DFT results

* InGa2P3 (P2), neutral Ga-on-P antisite (next to 2 Ga and 2 In), 24-atom cell, from the pure elements: PET-OMat-S (machine-learned potential) ΔEf 2.03 eV
* cubic La6In2O (Fm-3m), neutral La-on-In antisite (La_In), 36-atom supercell: DFT-r2SCAN mean radial displacement of the defect's first coordination shell (positive outward) 0.016 Å, maximum host-atom displacement 0.164 Å
* tetragonal Na2MgSnSe4 (I-4), (100) facet, 17.2 Å thick film: DFT-HSE06 ionisation energy 6.49 eV
* D03 Fe3Ge, Ag on the Fe site (Ag_Fe) (next to 4 Fe and 4 Ge), 16.7% Ag-doped: MS1 density of electronic states g(E) within roughly 0.4 eV on either side of the Fermi level 0.527 states/eV per atom, spin polarization ratio near the Fermi energy -14.05 %, total magnetic moment per cell 11.07 μ_B, largest on-site spin moment 2.614 μ_B
* BaPdInSn2, film with its surfaces parallel to the (100) planes, approximately 10 Å thick, indexed in the ordered unit cell, with Ga on the outermost In sites: DFT-HSE06 density of electronic states g(E) within roughly 0.2 eV on either side of the Fermi level 0.419 states/eV per atom
* monoclinic AgGaSeSO8 (Cm): SevenNet-l3i5 (machine-learned potential) average volume per atom 14.1 Å³/atom
* monoclinic Ga6Te3SeS2 (Cm): rVV10 E_f -0.47 eV atom⁻¹
* Nb3Ru4Al (P4/mmm): DFT-PBEsol average volume per atom 14.9 Å³/atom
* cubic PdNiSb (F-43m), (110) facet, 4.1 Å thick film: DFT-PBEsol surface energy 1.28 J/m2
* tetragonal LaPtGa3 (I4mm), (100) facet, 8.7 Å thick film: r2SCAN+SOC density of electronic states g(E) within roughly 0.2 eV on either side of the Fermi level 0.554 states/eV per atom
* hexagonal Sc3RuGa2Al3 (P-62m), (10-10) facet, 17.2 Å thick film: DFT-HSE06 density of electronic states g(E) within roughly 0.2 eV on either side of the Fermi level 0.440 states/eV per atom
* orthorhombic CdZn5O6 (C222), S on the O site (S_O) (next to 1 Cd and 3 Zn), sublattice concentration 1/12: DFT-HSE06 theoretical width of the largest electronic gap close to EF 1.766 eV, theoretical occupied-unoccupied gap 1.766 eV